DFT results

Compound	Space group	System	Method	Remark	Result
La2NiPdZn	Imm2, orthorhombic	-	DFT (PBEsol)	-	cell volume per atom 21 Å3/atom
PbZrN2	I-42d, tetragonal	-	r2SCANh	-	calculated minimum direct energy gap 1.268 eV
TaNb2Si6	P1	-	DFT (r2SCAN)	-	D_calc 6.808 g/cm^3; ⟨d_NN⟩ 2.571 angstrom; unit-cell parameter a 4.788 angstrom; cell length b 8.132 angstrom; lattice parameter c 8.133 angstrom
ZrPdAuPb	F-43m	-	TM	-	mean density of states in a window of roughly ±0.2 eV centred on E_F 0.417 states/eV per atom; average Fermi velocity 6.501 10⁵ m/s
HfZrVS6	Cm, monoclinic	ferromagnetic configuration	rVV10	-	bulk modulus B_0 39 GPa
BaYLiS3	P2_1/m, monoclinic	-	GW (G0W0 from PBE)	-	calculated bandgap energy 3.1 eV
Pd4Ag5	Immm, orthorhombic	-	HSEsol	-	calculated bandgap energy 0.0 eV
RuAl4Ni5	P3m1, trigonal	-	DFT (r2SCAN)	doubtful	cell volume per atom 13 Å3/atom
Ag2AuSb4	C2/m, monoclinic	-0.5% equibiaxial strain in (001)	DFT (r2SCAN)	-	unit-cell parameter a 7.773 angstrom; cell length b 4.534 angstrom; lattice parameter c 10.20 angstrom; D_calc 8.538 g/cm^3; ⟨d_NN⟩ 2.848 angstrom; distance from gold to the closest atom in its first coordination shell 2.818 angstrom
CoPd2PtGe8	C2	-	PET-OMat-S (machine-learned potential)	-	bulk modulus B_0 109 GPa
SbAl3N4	Cm	-	PET-OMat-S (machine-learned potential)	-	bulk modulus B_0 68 GPa
CoAl (cobalt aluminide)	P2_13, cubic	-	WC	-	cell volume per atom 12 Å3/atom